First-principles data

PbSnSrRb₂Se₄ [Cm]; DFT-HSE06 (remark: doubtful: it includes the strain energy of another functional's geometry); energy of mixing from Rb2SrSn2Se4 and Rb2SrPb2Se4 in the C2/m structure: -0.213 meV/atom